Simulation summary

Compound  Case  Functional  Remark  Segregation energy from the same sort of site in bulk NiAl (negative if bound) (most stable site) [eV]
Cu_Ni substitution at the Σ3 (111)[1-10] STGB in CsCl-type NiAl  with 1.76 solute atoms per square nanometre  RPBE  not checked against measurements  -0.19